Computed values

* rutile TiO2/SnO2 (001) superlattice, 1 and 1 cation planes in turn, stress-free, space group Cmm2, the ideal rutile cell's axes a ≤ b, single domain at 0 K and fixed strain: PBEsol (remark: the same calculation in r2SCAN+rVV10 missed its lab check; undoped rutile TiO2 comes out much too soft) cross-plane relative permittivity εr between applied fields of ±1 MV/cm 44.9, polarization induced by 1 MV/cm (normal to the layers, in the stiffer sense) 3.28 μC/cm², energy density stored at 1 MV/cm (normal to the layers, in the stiffer sense) 1.58 J/cm³, polarization induced by 1 MV/cm (normal to the layers, in the softer sense) 4.49 μC/cm², energy density stored at 1 MV/cm (normal to the layers, in the softer sense) 2.41 J/cm³
* hcp Ru(0001) / Al-terminated θ-CuAl2(110) junction, stacking from bottom to top, 13:4 coincidence cell, strain ≤ 0.8%, close-packed rows rotated by 14° from one crystal to the next: r²SCAN + Landauer transport (remark: this method missed its lab check on sharp joins of pure metals; an idealized interface; may not be converged) RA product 1.37 fΩ m², average electron reflection coefficient, incident from the bottom Ru 73.4 %, mean backscattering probability for electrons from the upper CuAl2 50.1 %, conductance per area from the Landauer formula 0.4497 ×10¹⁵ S/m²
* hexagonal La2O3 (P-3m1), Ga on La's site next to a vacancy of La, in the lowest form on its migration path: PBEsol (remark: a rival form or path lies close; not checked against measurements) charge-state -3 relaxation volume, Fermi level pinned to the valence band edge -0.2 Å^3, relaxation volume in charge state -3 with the Fermi level at the conduction band minimum -1.2 Å^3
* cubic Mo3Si (trimolybdenum silicide) (#223), free-standing 0.43 nm thick (110) film, 5 atomic layers thick, Si-terminated top and bottom, current in the [1-10] direction at 300 K: RPBE on rescaled r²SCAN geometries (remark: not checked against measurements) width-normalized ballistic conductance 4.33 G₀/nm, ballistic conductance per unit area 0.771 ×10¹⁵ S/m², per-area ballistic conductance ratio (G/A)/(G/A)_bulk 1.01, CRTA conductivity divided by the bulk value at identical τ 0.752
* V_O in a-In-Ga-Zn-O (In:Ga:Zn = 4:2:3), 168-atom model no. 6, EF = E_CBM, chemical potential from ½O2: r2SCAN (remark: a learned potential made the glass; not checked against measurements; corrected for the glass's own relaxation) formation energy E^f[X^q] of the lowest-energy site, q = +2 1.68 eV
* dimerized Si0.5Ge0.5(100)-(2×1) with all dimer atoms singly capped by chlorine, etch step (*Ge)SiCl3 → *GeCl + SiCl2(g) (SiCl2 leaving; once the site has reacted with 2 Cl2), at the Si that starts bonded to Cl at 2.07, Cl at 2.07, Cl at 2.08, Cl at 2.69 and Ge at 2.55 Å, whose 2.07 Å bond breaks, whose 2.55 Å bond breaks, 1.22 nm² cell: HSE06-D3(BJ)//r²SCAN+rVV10 with a ωB97M-V cluster correction (remark: not checked against measurements; includes the strain of a crowded layer; may include the relief of strain in an etched pit; one random arrangement of the alloy; other bonds change too) reaction energy (to the adsorbed products, before desorption) 0.97 eV
* hydroxylated α-quartz SiO2(0001) surface with a geminal silanol density of 9.7 OH/nm², etch step (*O)2Si(OH)2 + HF(g) + HF(g) → (*O)2SiF(OH) + HF(g) + H2O(g) (HF replacing OH, with a second HF as the proton's relay), 1.44 nm² slab cell: ωB97M-V//r²SCAN+rVV10 (remark: r2SCAN+rVV10 missed its lab check on barriers) intrinsic barrier from the adsorbed state 0.73 eV, ΔETS (relative to the separated reactants) -0.10 eV, activation energy of the reverse reaction, measured from the adsorbed products 1.05 eV, max_(i<j) (Ej − Ei) along the reaction path, including desorption 1.06 eV
* perovskite SrTiO3 with 2 La for Sr and 2 Sc for Ti in 8 formula units, one quasi-random cell, stress-free, space group Cc, pseudocubic axes a ≤ b ≤ c, single domain at 0 K and fixed strain: r²SCAN+rVV10 with PBEsol's Born charges and ε∞ (remark: this method missed its lab check; the cell is polar, so this may be a frozen ferroelectric's response; omits the quantum motion that keeps real SrTiO3 non-polar) average static dielectric constant 77.3, total (electronic + ionic) dielectric constant along a 74.3, static κ along the b axis 74.3, c-axis static κ 83.2
* one Pt atom on free-standing graphene with a six-atom hole (one ring), where it lands: r²SCAN+rVV10 (remark: this method missed its lab check) out-of-plane distance from the center plane of the sheet 0.00 Å
* atomic O adsorbed on bare Ru(0001), coverage 0.99 per nm²: vdW-DF2 (remark: the same calculation in r2SCAN+rVV10 missed its lab check) adsorption energy (negative if bound) -5.65 eV, E_ads (vs. ½ O2) -2.96 eV
* first transition state in the aqueous cleavage of the B-O bond of [B(OH)2F-OSiH3]⁻ (a cluster model of borosilicate glass) by acid hydrolysis with H3O⁺, 3 further explicit waters, etchant at 1 mol/L, dissociative path; at this point: B-O breaks: B3LYP-D4/C-PCM B–O distance to the leaving group 1.963 Å, imaginary frequency magnitude 226 cm^-1
* gaseous Mo(NtBu)H⁺, triplet, cation of: (tert-butylimido)hydridomolybdenum: PBE0-D3(BJ)//ωB97X-D3(BJ) (remark: the singlet is spin-contaminated, so the true gap is probably about twice this) singlet–triplet electronic energy gap (ES − ET) 0.37 eV
* H abstraction from adsorbed SiH3OC(CF3)(CHC(CF3)(O)), giving SiH2OC(CF3)(CHC(CF3)(O))* + H*, on Cu(111): harmonic transition-state theory on RPBE//rev-vdW-DF2 (remark: it probably has a faster way to split) log10 of the reverse rate coefficient in s⁻¹ per surface site at 300 °C, for unit coverages of the reacting species 1.3, log10 γ at 300 °C, γ = reaction probability per gas-surface collision -19.5
* AlHBr on Mo(110): RPBE//rev-vdW-DF2 (remark: the same calculation in rev-vdW-DF2 missed its lab check; a bond is so stretched that an adsorbate may be little more than its pieces; some starts fell apart, so it may be short-lived) ΔEf vs. Al(s) and HBr(g) -2.13 eV
* Si(100)-(2×1), with one F on each dimer atom, etch step F2(g) → F (on a further Si) + F (on a further Si and a further Si), with the surface's Si-Si parted (the first reaction of F2 near the Si-Si back bond of (*Si)SiF3; once the site has reacted with 2 F2), 1.18 nm² cell: r²SCAN+rVV10 (remark: the saddle may be that of another motion) zero-point correction to the activation barrier from the adsorbed state 0.00 eV, ZPVE correction to the saddle-point energy relative to isolated reactants 0.02 eV
* Dy-doped zinc-blende GaN (16.7% of cations replaced), zero external stress, random alloy modelled by one Ga40Dy8N48 SQS: r²SCAN+rVV10 effective coordination number of gallium 4.0, mean bond length of gallium atoms 1.960 Å, effective coordination number of dysprosium 4.0, mean bond length of dysprosium atoms 2.211 Å, effective coordination number of nitrogen 3.8, mean bond length of nitrogen atoms 1.979 Å
* amorphous In-Ga oxide (In:Ga = 1:5), Ga atom (bonded to 4 O; 3.84 Å from the defect) at an O vacancy holding one H (charge +1; as H on metal; the missing O was bonded to 1 In and 2 Ga; nearest metals Ga at 1.8 Å, In at 2.2 Å, Ga at 2.3 Å, Ga at 3.4 Å and Ga at 3.7 Å): r2SCAN (remark: such values missed their lab check; a learned potential made the glass) ⁷¹Ga quadrupole coupling C_Q (eQV_zz/h) 13.8 MHz, electric field gradient asymmetry parameter 0.46
* amorphous mixed oxide of indium, gallium and zinc in the atomic proportions 2:2:1, O atom (bonded to 3 In and 1 Zn at 1.98 to 2.31 Å), quenched structure 4, no defects: r²SCAN with semicore states (remark: such values missed their lab check; a learned potential made the glass) ¹⁷O QCC (C_Q) 1.80 MHz
* (Zn, La) co-substituted perovskite SrTiO3 (1 Zn on Ti sites and 2 La on Sr sites per 4 formula units), stress-free P1 cell, most stable ordering found, pseudocubic frame with a ≤ b ≤ c, single-domain state at 0 K, strain held fixed: PBEsol (remark: the same calculation in r2SCAN+rVV10 missed its lab check; the cell is polar, so this may be a frozen ferroelectric's response; omits the quantum motion that keeps real SrTiO3 non-polar) average static dielectric constant 87.9, total (electronic + ionic) dielectric constant along a 152, static κ along the b axis 53.4, c-axis static κ 58.0
* a single Rh adatom at a B step (with a triangular microfacet), with Co in every second site of its edge, of Rh(111): transition-state theory on r²SCAN+rVV10 with PBEsol's prefactor (remark: this method missed its lab check on barriers; the added element's arrangement is assumed) k_terrace per path for hopping (T = 25 °C) 1.2e+09 s⁻¹, k_terrace per path for hopping (T = 100 °C) 5.3e+09 s⁻¹, k_terrace per path for hopping (T = 250 °C) 3e+10 s⁻¹, k_terrace per path for hopping (T = 400 °C) 7.8e+10 s⁻¹
* pristine TiN(100), reaction OctPO3H2 → C8H18O3P* + H* (by O-H scission, with the H going to the surface's N; OctPO3H2 = octylphosphonic acid), in-plane cell area 1.78 nm²: r²SCAN+rVV10 (remark: not checked against measurements) ΔEr for forming the adsorbed products from the non-interacting reactants -3.02 eV
* oxygen vacancy in TiN(001)/m-HfO2(010)/TiN(001) stack with oxygen content raised by 7.5 atoms per nm², interface #2, 4.4 Å from the electrode's outermost atomic layer, in the monoclinic phase of HfO2, CN = 3 (Hf), 9.4×10¹³/cm²: r2SCAN (remark: one site in one model; only its sign was checked against measurements) shift in electron barrier height (positive if the EWF increases) -0.53 eV
* the gas-phase reaction Si(NHEt)(OMe)3 → SiH(OMe)3 + HN=CHMe: ωB97M-V//PBE0-D3(BJ) (remark: not checked against measurements) ΔH(298 K) of reaction 164.4 kJ mol⁻¹, Gibbs free energy of reaction at 298 K and 1 bar 111 kJ mol⁻¹, Gibbs free energy of reaction at 500 K and 1 bar 73 kJ mol⁻¹, Gibbs free energy of reaction at 700 K and 1 bar 36 kJ mol⁻¹
* gas-phase ion-pair formation e⁻ + WO(OMe)2 → WO(OMe)⁻ + OCH3⁺ (rearranged) + e⁻: PBE0-D3(BJ)//ωB97X-D3(BJ) (remark: not checked against measurements; a ground state's spin is unsure) thermodynamic energy threshold E_thr at 0 K 10.77 eV
* gas-phase reaction BiPh3 + NH3 → BiPh2(NH2) + C6H6: CCSD(T)//PBE0-D3(BJ) (remark: not checked against measurements; the barrier from the reactants' complex may be much higher) enthalpy of activation at 298 K (one step, relative to separated reactants) 167.5 kJ mol⁻¹
* amorphous mixed oxide of indium, gallium and zinc in the atomic proportions 1:3:6, O atom (bonded to 2 Ga and 1 Zn; to 2 Ga and 2 Zn without the defect; 3.04 Å from the defect) at an O vacancy (charge +2; the missing O was bonded to 1 In, 2 Ga and 1 Zn; nearest metals Zn at 2.3 Å, In at 2.6 Å, Ga at 2.8 Å, Ga at 2.9 Å and Ga at 3.1 Å): r2SCAN (remark: such values missed their lab check; a learned potential made the glass; the sign means little, as η is near 1) ¹⁷O QCC (C_Q) 4.42 MHz, electric field gradient asymmetry parameter 0.96
* loss of one H atom from adsorbed CH3C to the surface, forming CH2C* and H*, on Al-terminated RuAl(100): rev-vdW-DF2 C-H bond length in the transition state (breaking bond) 1.85 Å, abs(ν_imag) at the TS, rigid slab 514 cm^-1, q_ads(TS), net Bader charge -2.02 e, ΔE_ZPE‡ for the forward reaction -0.14 eV
* S substituting for Ni at the coincidence interface of Pnma NiSi(010) with two sheets of graphene, substituting for Ni 0.9 Å from the interface plane, one solute atom per 1.13 nm², matched at 4:21 surface cells, rotated by 12.6°, graphene strained by 2.4% and 1%: r²SCAN+rVV10 (remark: not checked against measurements; an idealized interface, with no sites tried inside the graphene; the solute relaxes over 1 Å off that site) segregation energy from substitutional solution in the NiSi bulk (negative when the solute is bound) -4.00 eV
* Σ5 (210)[001] symmetric tilt grain boundary in C11b MoSi2: r2SCAN radius of the largest interstitial hole, to the nearest nucleus 2.05 Å
* rhombohedral ZnInGaO4 (indium gallium zinc oxide) (#160), Sc_Zn center: DD-RSH-CAM distance between Sc and its nearest neighbor O in the +1 charge state 1.99 Å, off-centre displacement of the Sc atom at charge +1 0.08 Å
* lone Cu adatom on the Pt-alloyed Co(0001) surface, with Pt in 25% of top-layer sites: RPBE (remark: not checked against measurements; the added element's arrangement is assumed) hopping barrier along the easiest diffusion direction 0.136 eV
* hydroxylated ZrO2(-111) in the monoclinic phase, with 4.5 bridging OH/nm², reaction O-H* + Ru(tmm)(CO)3 → O-Ru(CO)3(tmm·H)* (Ru(tmm)(CO)3 = tricarbonyl(trimethylenemethane)ruthenium) at a full inhibitor layer of aniline (bound by aniline + OH* → C6H6N* + H2O; 2.3 per nm²), less one molecule per cell,, 1.33 nm² supercell, gas pressure 10 Pa: transition-state theory on r²SCAN+rVV10 (remark: not checked against measurements; other bonds change too; with estimated vibrations) lg(A/s⁻¹) for the forward reaction of the adsorbed reactant, T = 250 °C 12.6, log10 of the rate constant from the adsorbed state in s⁻¹ at 250 °C 1.8